HSE06+BSE run on KLiSeO4 (F-43m) finished: binding energy E_b of the lowest-energy direct exciton = 2.589 eV, lowest bright exciton energy = 4.876 eV, index of refraction at 589 nm (excitons included) = 1.581
DFT-PBEsol run on In₄TlBr₃I₂ (C2/m, monoclinic) finished: average volume per atom = 36.4 Å³/atom
HISS run on Nb₃W₅ (P-4m2, tetragonal), at the lattice parameters of W₅Mo₃ finished: calculated bandgap energy = 0.00 eV
DFT (LDA) run on ordered Ti₀.₂₅Zr₀.₇₅S₀.₂₅Se₁.₇₅ (P3m1, trigonal), +0.5% isotropic strain within the (0001) plane finished: D(E) averaged from about 0.4 eV below to about 0.4 eV above E_F = 0.256 states/eV per atom, ΔE vs. the undeformed cell = 0.459 meV atom⁻¹, mean in-plane stress σ_∥ (positive = tensile) = 0.677 GPa
TASK run on Zn₄RbP₃ (R-3m, rhombohedral) finished: electron effective mass = 0.31 m_e
DFT-PBEsol run on AlCoHf₄ (I422, tetragonal) finished: lowest zone-center optical phonon frequency (negative if imaginary) = -47.77 1/cm
DFT-r2SCAN run on CaMg5N4 (C2) finished: direction-averaged optical dielectric constant = 5.669, orientationally averaged refractive index in the long-wavelength limit = 2.381
DFT-PBEsol run on RhTa₂Si₂ (P4/mbm, tetragonal) finished: bulk resistivity at room temperature = 83.5 uOhm cm
DFT-HSE06 run on ordered Cs₀.₅Na₀.₅MgAs₀.₂₅P₀.₇₅ (I4mm, tetragonal) (remark: doubtful: it includes the strain energy of another functional's geometry) finished: ΔH_mix relative to CsNaMg₂P₂ (P4mm) and CsNaMg₂As₂ (P4mm) = -4.525 meV atom⁻¹
DFT-PBEsol run on In₄PdSb (C2/m, monoclinic) finished: average volume per atom = 23.8 Å³/atom
DFT-HSE06 run on Ta₂Ca₂O₇ (Fd-3m, cubic), at a pressure of 2.5 GPa finished: calculated direct gap E_g,dir = 3.798 eV
DFT (LDA) run on ScRhTe (F-43m), +1.5% biaxial strain in the (001) plane finished: calculated direct gap E_g,dir = 0.255 eV
DFT-r2SCAN run on ordered Ba₀.₅Sr₀.₅CdF₄ (Cm, monoclinic) finished: calculated bandgap energy = 4.52 eV
DFT (LDA) run on NiPtPd8Bi2 (C2/m) finished: D(E) averaged from about 0.4 eV below to about 0.4 eV above E_F = 0.916 states/eV per atom
PET-MAD-S 1.6+D3(BJ) (machine-learned potential) run on Mg₄RbSb₃ (P4/mmm, tetragonal), at a pressure of 8 GPa (remark: without LO-TO splitting) finished: highest phonon wavenumber at q = 0 (without LO–TO splitting) = 328 1/cm
DFT-PBEsol run on V2MoSi (P42/mmc) finished: formation energy from the elements = -0.51 eV/atom